DFT results

r2SCAN on HSE06 geometries gives F on O's site next to interstitial H in monoclinic HfO2 [P21/c] (charge +1, spin 1/2, on the O site with 3 Hf at a mean 2.08 Å, about C1 symmetry, nucleus: O with 4 Hf at 2.12 to 2.29 Å, 2.13 Å from the atom with the most spin) (remark: this charge is never the stable one) a net unpaired spin inside the atomic Voronoi polyhedron of 0.083 electrons.
binary-encounter-Bethe (BEB) theory on Hartree-Fock orbitals with an ωB97M-V threshold gives gaseous MeSO3H (name: methanesulfonic acid) (remark: not checked against measurements) a total ionization cross section at an incident electron energy of 100 eV of 9.02 Å², a total ionization cross section at an incident electron energy of 200 eV of 7.77 Å², a total ionization cross section at an incident electron energy of 500 eV of 4.85 Å² and a total ionization cross section at an incident electron energy of 1000 eV of 3.01 Å².
HSE06 hybrid DFT predicts that ruthenium in an interstitial position in Si-I (charge +1, spin 1/2, about D2d symmetry, nucleus: Si with 4 Si at 2.35 to 2.37 Å, 4.51 Å from the atom with the most spin, mean of 8 alike) (remark: the isotropic part lacks core polarization) has an isotropic ²⁹Si hyperfine parameter A_iso of -4.66 MHz and an anisotropic part b of the silicon-29 hyperfine interaction (where A∥ = a + 2b) of -0.31 MHz.
r2SCAN on HSE06 geometries gives a native nitrogen interstitial in wurtzite AlN (charge -2, spin 1/2, about Cs symmetry, nucleus: N with 4 Al at 1.88 to 1.91 Å, 5.12 Å from the atom with the most spin) (remark: this charge is never the stable one) a ¹⁴N nuclear quadrupole coupling constant of -0.25 MHz and a net unpaired spin inside the atomic Voronoi polyhedron of 0.019 electrons.
r2SCAN+rVV10//rev-vdW-DF2 gives adsorbed Mo(NH)(PF3)3 on β-phase Mo2N(001) with a mixed Mo–N termination (remark: the same calculation in rev-vdW-DF2 missed its lab check; some starts fell apart, so it may be short-lived) an E_form (ref. Mo(s), HF(g), PH3(g), NH3(g), H2(g)) of -9.05 eV.
DFT-LDA gives rutile TiO2 with 2 B for Ti and 1 O vacancy in 12 formula units (lowest arrangement found, stress-free, space group P1, the ideal rutile cell's axes a ≤ b, single domain at 0 K and fixed strain) (remark: the same calculation in r2SCAN+rVV10 missed its lab check; the rutile cell is partly reconstructed; the rutile cell can't hold a distortion that may lower it; the cell is polar, so this may be a frozen ferroelectric's response; undoped rutile TiO2 comes out much too soft) a smallest principal value of the zero-frequency dielectric tensor of 54.0, a principal static dielectric constant ε_2 (ε_1 ≤ ε_2 ≤ ε_3) of 67.9 and a static relative permittivity ε_r (maximum principal value) of 69.5.
RPBE//r2SCAN+rVV10 gives the etch reaction 1/2 In2O3(s) + 3 HCl(g) + CH3CN(g) → InCl3(CH3CN)(g) + 1.5 H2O(g) of solid In2O3 [Ia-3] (remark: only r2SCAN+rVV10 has a lab check's verdict; the last uptake includes an O atom's return to its site) a total reaction energy per atom removed of -1.84 eV.
LAK on r2SCAN geometries predicts that an O atom (bonded to 2 Ga and 1 Zn; 1.61 Å from the defect) at interstitial H (charge -1; as a hydroxyl; nearest metals Ga at 2.4 Å, Ga at 2.4 Å, Ga at 2.5 Å, Ga at 2.5 Å and Ga at 2.6 Å) in amorphous oxide of Ga and Zn in the atomic ratio 2:1 (remark: such values missed their lab check; a learned potential made the glass; metals trap two of the electrons, and in HSE06 such forms are almost never as stable as charge +1) has a C_Q (e²qQ/h) of ¹⁷O of 3.98 MHz.
transition-state theory on r2SCAN+rVV10 gives the reaction [C2H2N3]* + Ru(tmm)(CO)3 → [C2H2N3]Ru(tmm)(CO)2* + CO (Ru(tmm)(CO)3 = tricarbonyl(trimethylenemethane)ruthenium) at a full inhibitor layer of 1,2,4-triazole (bound by triazole + OH* → C2H2N3* + H2O; 3.4 per nm²), less one molecule per cell, on amorphous SiO2 surface bearing 4.1 OH groups per nm² (1.45 nm² cell, gas at 10 Pa) (remark: not checked against measurements; from a constrained structure, not a true saddle; one patch of a glass that a learned potential made; the slab has a lower form; with estimated vibrations) an E_a(from adsorbed state, 250 °C) in the Arrhenius rate law of 1.91 eV, a log10 of the pre-exponential factor for the reaction from the adsorbed state in s⁻¹ at 250 °C of 12.8, a log10 of the forward rate constant from the adsorbed state (s⁻¹) at 250 °C of -5.6, a log10(k_rev/s⁻¹) at 250 °C of 4.4 and a log10 γ (γ = reaction probability per collision) at 250 °C of -17.8.
LAK ΔSCF on r2SCAN geometries gives an O atom (bonded to 1 Ta at 2.03 Å and 2 Hf at 2.07 to 2.11 Å; 1.9 Å into the amorphous HfO2 from the electrode's outer plane) in a stack of non-crystalline HfO2 confined between the (001) faces of two TaN electrodes (remark: atoms' shifts narrowly missed their lab check; one small model of the interface; the shift's zero is unsure by a few tenths of an eV) a ΔE_B(O 1s) relative to the a-HfO2 average taken 3–5.5 Å from the metal electrode of -0.37 eV.
LAK on r2SCAN geometries predicts that a Zn atom (bonded to 5 O at 1.99 to 2.28 Å) in In-Ga-Zn oxide (amorphous, 1:3:2 metal atomic ratio) (defect-free, quenched sample 1) (remark: such values missed their lab check; a learned potential made the glass; the sign means little, as η is near 1) has an electric quadrupole interaction constant C_Q(⁶⁷Zn) of 18.7 MHz.
r2SCAN meta-GGA gives Cl_O in amorphous In-Ga-Zn-O (In:Ga:Zn = 1:3:6) (charge -1, as a chloride ion, with two electrons trapped near it, with Cl bonded to Zn at 2.30 Å, Zn at 2.38 Å) (remark: a learned potential made the glass) a highest harmonic wavenumber of the defect with the host atoms frozen of 277 cm⁻¹ and a Bader charge q_Bader of that Cl of -0.66 e.
r2SCAN with HSE06 band edges predicts that tungsten on the aluminum site in monoclinic Al7N8Sc [No. 8] (an ordered alloy, on the 2a site with 4 N neighbours at a mean 1.91 Å) has a most positive thermodynamically stable charge state of 3 e and a lowest stable defect charge state of -2 e.
r2SCAN+rVV10 predicts that H2O adsorbed on Cu(100), with half a layer of Cl in fourfold hollows (c(2×2)) (coverage 0.99 per nm², intact) has an adsorbate net charge from Bader analysis of 0.00 e and a ΔWF on adsorption of 0.06 eV.
r2SCAN+rVV10 predicts that an unsupported (110) nanosheet comprising 6 cationic layers of t-ZrO2 (P42/nmc) (indexed on a 3.6 × 3.6 × 5.2 Å cell, with 2 × (O added as a peroxide) on each face per 26 Å² cell) (remark: not checked against measurements) has a surface energy γ (mean of both faces, relative to the crystal and free O2 at 0 K) of 1.9 J/m2, a formation energy relative to monoclinic P21/c bulk and gas-phase O2 at 0 K of 596.4 meV per cation, a relative energy of the parent bulk polymorph, referenced to bulk monoclinic P21/c of 60.9 meV per cation, a reaction energy per O added to the bare film as a peroxide from O2 (negative if favourable) of -0.158 eV, a magnitude of the vacuum-level offset between the two faces of 0.01 eV and an ionisation energy change ΔIE from the bare film (bulk band-edge reference, two-face average) of 0.34 eV.
r2SCAN-D4//ωB97X-D3(BJ) predicts that the reactant complex of the gas-phase reaction CoCp(CO) + SiH3OH → CoH(OSiH3)Cp(CO) (triplet; second reactant: a molecular model of a lone silanol, in its smallest model; surface modeled: silica) (remark: not checked against measurements) has a H_rel (298 K, separated reactants as zero) of -28.4 kJ mol⁻¹.
harmonic transition-state theory on r2SCAN+rVV10//rev-vdW-DF2 predicts that *RuF2 + *H → *RuF + *HF on Ru(0001) (remark: the same calculation in rev-vdW-DF2 missed its lab check on barriers; a lower path, on which other bonds change too, may exist) has a log₁₀(k_1/s⁻¹), forward step, per site with θ = 1 for each adsorbed reactant, T = 200 °C of 0.6, a log₁₀(k_1/s⁻¹), forward step, per site with θ = 1 for each adsorbed reactant, T = 300 °C of 2.9 and a log₁₀(k_1/s⁻¹), forward step, per site with θ = 1 for each adsorbed reactant, T = 400 °C of 4.6.
HSE06 on r2SCAN geometries gives an In atom (neighbours O at 2.11, 2.14, 2.16, 2.17 and 2.30 Å; nearest metal Zn at 3.02 Å; 2.6 Å from the defect) at an O vacancy (charge +1; the missing O was bonded to 1 In and 3 Zn; nearest metals Zn at 1.9 Å, Zn at 2.0 Å, Zn at 2.4 Å, In at 2.6 Å and Zn at 3.1 Å) in amorphous oxide of In and Zn in the atomic ratio 1:3 (remark: not checked against measurements; a learned potential made the glass; it may ionize in a larger cell; this method's Ga and In couplings were 30 to 70% too small in two measured radicals; the isotropic part lacks core polarization; this form is never the stable one in HSE06) a ¹¹⁵In Fermi contact hyperfine coupling of 147 MHz, a principal value of A(¹¹⁵In) with the smallest magnitude of 143 MHz, a ¹¹⁵In A-tensor principal value (middle by absolute value) of 143 MHz and an A_max(¹¹⁵In) (hyperfine principal value of largest magnitude) of 155 MHz.
PBE0-D3(BJ)//ωB97X-D3(BJ) gives the gas-phase dissociative ionization e⁻ + Pt(MeCp)Me2 → PtMe2 + MeCp⁺ + 2 e⁻ (remark: not checked against measurements; a ground state's spin is unsure) a thermodynamic threshold energy at 0 K of 10.19 eV.
transition-state theory on ωB97M-V//PBE0-D3(BJ) predicts that the gas-phase reaction TaCl5 + H2S → TaCl4(SH) + HCl (remark: not checked against measurements; the barrier from the reactants' complex may be much higher) has a log10 of the rate per molecule in s⁻¹ at a co-reactant partial pressure of 100 Pa and 200 °C of -1.0, a log10 of the rate per molecule in s⁻¹ at a co-reactant partial pressure of 100 Pa and 300 °C of -0.3 and a log10 of the rate per molecule in s⁻¹ at a co-reactant partial pressure of 100 Pa and 400 °C of 0.2.
r2SCAN meta-GGA gives an O atom (bonded to 3 Ga; 2.72 Å from the defect) at an O vacancy (charge +2; the missing O was bonded to 1 In and 2 Ga; nearest metals In at 2.1 Å, Ga at 2.6 Å, Ga at 2.7 Å, Ga at 2.8 Å and Zn at 3.0 Å) in amorphous form of InGaZnO4 (remark: such values missed their lab check; a learned potential made the glass; includes a lasting rearrangement of the glass) a C_Q (e²qQ/h) of ¹⁷O of 4.77 MHz and an asymmetry parameter η of the electric field gradient tensor of 0.80.
CCSD(T)//PBE0-D3(BJ) predicts that the gas-phase reaction AuCl(C2H4) → AuCl + C2H4 has a bond dissociation energy at 298 K (as an enthalpy) of 196.4 kJ mol⁻¹.
ωB97M-V//ωB97X-D3(BJ) predicts that the gas-phase dissociative electron attachment e⁻ + Si(allyl)Cl3 → Si(allyl)Cl2 + Cl⁻ (remark: not checked against measurements) has a thermodynamic threshold energy at 0 K of 1.27 eV.
transition-state theory with Eckart tunneling on PW6B95-D3(BJ)//ωB97X-D3(BJ) gives the gas-phase reaction WOCl4 + SiH3N(CH3)2 → WO(N(CH3)2)Cl3 + SiH3Cl (remark: not checked against measurements) a log10 rate constant (cm3 molecule-1 s-1, 100 °C, high-P limit) of -18.2, a log10 rate constant (cm3 molecule-1 s-1, 200 °C, high-P limit) of -17.9, a log10 rate constant (cm3 molecule-1 s-1, 300 °C, high-P limit) of -17.6 and a log10 rate constant (cm3 molecule-1 s-1, 400 °C, high-P limit) of -17.3.
r2SCAN meta-GGA gives zirconium at a substitutional site in body-centered cubic Mo (remark: the same calculation in PBEsol missed its lab check) a trace of the relaxation volume tensor of 4.8 Å^3, a strain derivative of the formation energy under tensile biaxial strain in the (110) plane of -91 meV/% and a strain coefficient of the formation energy for uniaxial stress along [100], tension positive of -41 meV/%.
DD-PBE0 on HSE06 geometries predicts that copper in an interstitial position in alpha-Al2O3 [No. 167] (charge +3, spin 1, about S6 symmetry, nucleus: Al with 6 O at 1.81 to 2.12 Å, 3.73 Å from the atom with the most spin, mean of 6 alike) has a ²⁷Al C_Q of 4.13 MHz and a net unpaired spin inside the atomic Voronoi polyhedron of 0.002 electrons.
RPBE//rev-vdW-DF2 predicts that the (102) surface of Al3Ta [I4/mmm] (axes: 3.8 × 3.8 × 8.6 Å) (remark: not checked against measurements) has a surface energy γ of 2.0 J/m2.
r2SCAN-D4//ωB97X-D3(BJ) predicts that the electron-attachment-induced cleavage of vapor-phase GeF2Cl2 into neutral GeFCl2 and the atomic fluorine anion (remark: not checked against measurements) has a thermodynamic threshold energy at 0 K of 1.78 eV.
r2SCAN + transition-state theory gives H interstitial in amorphous In-Ga-O (In:Ga = 1:2) (180-atom sample no. 6) (remark: a learned potential made the glass; the activation energy is too high, to judge by measurements) a trap-limited defect diffusivity at 100 °C as log10(D in cm²/s), E_F at the CBM, trapping in charge state -1 of -17.1, a trap-limited defect diffusivity at 200 °C as log10(D in cm²/s), E_F at the CBM, trapping in charge state -1 of -13.9, a trap-limited defect diffusivity at 300 °C as log10(D in cm²/s), E_F at the CBM, trapping in charge state -1 of -11.9 and a trap-limited defect diffusivity at 400 °C as log10(D in cm²/s), E_F at the CBM, trapping in charge state -1 of -10.4.
CCSD(T) with measured sublimation enthalpies and rev-vdW-DF2's formation energy of the solid predicts that the reaction TiCl4(g) + 7/2 [AlI3]2(g) + 13/2 H2(g) → Al3Ti(s) + 4 AlClI2(g) + 13 HI(g) has a heat of reaction at 298 K (ΔH) of 14.50 eV.
RPBE on rescaled r2SCAN geometries predicts that a free-standing 0.66 nm thick (100) film of CoSi [P213] (12 atomic layers, both faces Co/Si-terminated and cut 0.87 Å above the next Co/Si layer, with 5.2 H atoms/nm² adsorbed in an ordered layer on the top face, 300 K, current along the more conductive in-plane <100> axis) (remark: not checked against measurements) has a G_ball/W (ΔE_F = -0.2 eV) of 3.07 G₀/nm, a G_ball/W (ΔE_F = -0.1 eV) of 2.79 G₀/nm, a G_ball/W (ΔE_F = +0.1 eV) of 3.45 G₀/nm and a G_ball/W (ΔE_F = +0.2 eV) of 3.43 G₀/nm.
HSE06//r2SCAN+rVV10 predicts that the reaction OH(surface) + HCl(g) → Cl(surface) + H2O(g) on hydroxylated bixbyite Y2O3(111), with 3.1 bridging OH per nm², after replacing 2.1 OH per nm² by Cl (1.94 nm² cell) (remark: not checked against measurements) has an average ΔE of reaction over the coverage range from zero to the present coverage of -0.93 eV and an average ΔE of reaction over the coverage range from 1.0 per nm² to the present coverage of -0.76 eV.